Q: What does r2SCAN meta-GGA give for Pd8SnTe2 in C2/m?
A: The ε″ (interband, 0.5 eV) is 62, the ε″ (interband, 0.75 eV) is 47, the ε″ (interband, 1 eV) is 45, the ε″ (interband, 1.25 eV) is 43, the ε″ (interband, 1.5 eV) is 31 and the ε″ (interband, 2 eV) is 18.

Q: What does r2SCAN meta-GGA give for CrPd5Au2 in I4/mmm?
A: The ε″ (interband, 3 eV) is 12 and the ε″ (interband, 5 eV) is 6.1.

Q: What does r2SCAN meta-GGA give for La2RhIrP2O2 in P-4m2?
A: The ε″ (interband, 3 eV) is 7.9 and the ε″ (interband, 5 eV) is 4.6.

Task: estimate the r2SCAN meta-GGA result for Zr4TiGa3 in Pmm2.
Answer: ε″ (interband, 3 eV) 12 and ε″ (interband, 5 eV) 8.3

Task: estimate the r2SCAN meta-GGA result for Pd8PtAs2 in C2/m.
Answer: ε″ (interband, 0.5 eV) 109, ε″ (interband, 0.75 eV) 60, ε″ (interband, 1 eV) 39, ε″ (interband, 1.25 eV) 32, ε″ (interband, 1.5 eV) 28 and ε″ (interband, 2 eV) 19

Q: What does r²SCAN+rVV10 give for La2NiBeI in P-6m2?
A: The ε″ (interband, 0.5 eV) is 22, the ε″ (interband, 0.75 eV) is 35, the ε″ (interband, 1 eV) is 37, the ε″ (interband, 1.25 eV) is 24, the ε″ (interband, 1.5 eV) is 19 and the ε″ (interband, 2 eV) is 12.

Task: estimate the r2SCAN meta-GGA result for Ca2PdPt3Ge4 in P-4m2.
Answer: ε″ (interband, 3 eV) 6.2 and ε″ (interband, 5 eV) 6.4

Task: estimate the r2SCAN meta-GGA result for Y2Ag4Zn3 in Fmmm.
Answer: ε″ (interband, 0.5 eV) 71, ε″ (interband, 0.75 eV) 51, ε″ (interband, 1 eV) 37, ε″ (interband, 1.25 eV) 29, ε″ (interband, 1.5 eV) 20 and ε″ (interband, 2 eV) 9.8

Task: estimate the r2SCAN meta-GGA result for Mo4ZnGeC2 in P-6m2.
Answer: ε″ (interband, 3 eV) 18 and ε″ (interband, 5 eV) 10

Task: estimate the r2SCAN meta-GGA result for CaAu2In3 in Pmc2_1.
Answer: ε″ (interband, 0.5 eV) 111, ε″ (interband, 0.75 eV) 79, ε″ (interband, 1 eV) 65, ε″ (interband, 1.25 eV) 60, ε″ (interband, 1.5 eV) 35 and ε″ (interband, 2 eV) 21

Q: What does r2SCAN meta-GGA give for LaRhPtGe2 in P4/nmm?
A: The ε″ (interband, 3 eV) is 9.7 and the ε″ (interband, 5 eV) is 8.0.

Q: What does r2SCAN meta-GGA give for Zr3Tc2Al in P4/mmm?
A: The ε″ (interband, 3 eV) is 27 and the ε″ (interband, 5 eV) is 12.